DFT results

## LuPt2Ge (Pnma)
DFT-r2SCAN results
cell volume per atom: 18 Å³/atom

## Rb2Zn5As4 (Cmcm), neutral Zn vacancy (VZn), Zn-rich limit
DFT-r2SCAN results
energy of formation: 1.3 eV

## zinc-blende gallium monophosphide (F-43m)
G0W0 from r2SCAN (with r2SCAN's spin-orbit coupling added) results
calculated smallest direct gap from G0W0 with spin-orbit coupling: 2.86 eV
calculated energy difference between the lowest direct and fundamental quasiparticle gaps (G₀W₀ including spin–orbit coupling): 0.47 eV

## Ca8La8Mn7Fe8TiO48 (P1)
r2SCAN+U results
magnetic moment: 0.8 μB per atom

## Ag3AsS4 (Pmn21)
r2SCAN+rVV10 results
density ρ: 5.01 g cm⁻³
formation energy with respect to competing phases: 11 meV atom⁻¹
cohesive energy: 3.23 eV per atom

## La3In5O12 (Ia-3d)
DFT-HSE06 results
calculated bandgap: 3.7 eV

## Ca5Al2Sb6 (Pbam)
DFT-HSE06 results
E_form: -0.9 eV per atom

## CuGe15Te8Se8 (P1)
DFT-r2SCAN results
magnetic moment: 0.0 μB per atom

## In15GaTe8S16 (Cm)
HSEsol results
magnetic moment: 0.0 μB per atom

## ErMnNi4 (F-43m)
DFT-r2SCAN results
remark: 4f moments left out
magnetic moment: 0.9 μB per atom

## Ho2AlSi2 (Immm), (010) surface
DFT-r2SCAN results
γ_surf: 1.3 J/m²

## Y7ScO12 (C2/c)
r2SCAN+rVV10 results
cell volume per atom: 14 Å³/atom

## BaNiGe (Pnma)
DFT-r2SCAN results
E_form: -0.6 eV per atom

## TiGeSi (C2/c), (010) surface
DFT (LDA) results
workfunction: 4.8 eV

## Sm3Rh2Ge3 (Cmcm)
DFT-r2SCAN results
E_form: -1.0 eV per atom

## Cu2Al2SeS3 (C2)
r2SCAN, without spin-orbit coupling, over all directions results
electron band mass: 0.28 m_e

## Mn6FeSnN2 (Fm-3m), (210) surface
DFT-r2SCAN results
γ_surf: 1.5 J/m²

## Ca2Zn3Ga (Cm), (001) surface
DFT-r2SCAN results
γ_surf: 0.7 J/m²

## CaSn(BO3)2 (R-3)
a calculation of effective masses (r2SCAN on HSE06's structure, without spin-orbit coupling) results
m*_e along the lightest axis: 0.58 m_e
electron effective mass in the heaviest direction: 1.24 m_e
DOS effective mass of electrons m_de: 0.72 m_e
vertical energy gap from the conduction band edge to the next band up: 2.81 eV
smallest splitting between the lowest and next conduction bands near the conduction band minimum: 2.68 eV
energy separation between the CBM and the opposite-spin conduction band edge: 0.00 eV

## ordered Hg0.8Cd0.2Se (I-4m2), (100) surface
r2SCAN+rVV10 results
γ_surf: 0.3 J/m²

## BaPdAl (Pbcm)
DFT-r2SCAN results
bulk elastic modulus: 40 GPa

## trizinc diarsenate (Zn3(AsO4)2) (P21/c)
DD-RSH-CAM results
calculated band gap energy E_g from DD-RSH-CAM: 6.73 eV

## Rh16W7SbO48 (Fmmm), no spin
DFT-r2SCAN results
cell volume per atom: 11 Å³/atom

## In4C3 (I-43d)
r2SCAN+rVV10 results
E_form: 0.9 eV per atom

## Cd4TeSe2S (I-42m)
G0W0 from r2SCAN results
one-shot GW band gap: 1.77 eV

## Ti6AuSn (Pm-3), (210) surface
DFT-r2SCAN results
workfunction: 3.9 eV

## Na24LaEr7Br48 (P-1)
DFT-HSE06 results
remark: 4f levels left out
calculated fundamental gap including spin–orbit effects: 5.35 eV

## brownmillerite-type Ca2MnAlO5, (110) surface
DFT-r2SCAN results
γ_surf: 1.3 J/m²

## MnSb3C8N8H20F24 (P1)
r2SCAN+rVV10 results
magnetic moment: 0.0 μB per atom

## Al2SbP (P-4m2)
r2SCAN+rVV10 results
shear modulus: 40 GPa
Young modulus: 101 GPa

## Cd12Zn3GeS16 (I-43m)
r2SCANh results
calculated bandgap: 1.7 eV

## Ca2ScSbO6 (P21/c)
DFT-r2SCAN results
shear modulus: 95 GPa
Young modulus: 239 GPa